Computed values

With DFT (r2SCAN), we obtain for an N vacancy near the interface of Si3N4 on the polar faces of Al0.25Ga0.75N (4.0 Å into the amorphous Si3N4 from interface 2, the N face, (000-1), of Al0.25Ga0.75N against Si3N4, at a site bonded to 3 Si) (remark: one site in one model; a metastable level in HSE06; not converged with the cell's size; the same calculation in HSE06 missed its lab check) a Fermi level position above the Al₀.₂₅Ga₀.₇₅N VBM where the stable charge state changes between +3 and +2 of 1.86 eV.
Calculations on O-vacancy defect near the interface between Al₂O₃ and Al₀.₂₅Ga₀.₇₅N(0001) (1.1 Å into the amorphous Al2O3 from interface 1, the Ga face, (0001), of Al0.25Ga0.75N against Al2O3, at a site bonded to 2 Al + 1 Ga) with hybrid DFT (HSE06) (remark: one site in one model; a metastable level; this method missed its lab check) yield a Fermi level position above the Al₀.₂₅Ga₀.₇₅N VBM where the stable charge state changes between +1 and 0 of 2.60 eV, a conduction band minimum of Al₀.₂₅Ga₀.₇₅N minus the (+1/0) charge transition level of 1.12 eV, a Fermi level above the amorphous Al₂O₃ VBM at which charge states +1 and 0 have equal formation energy of 2.91 eV and an energy from the +1/0 transition level up to the amorphous Al₂O₃ CBM of 2.53 eV.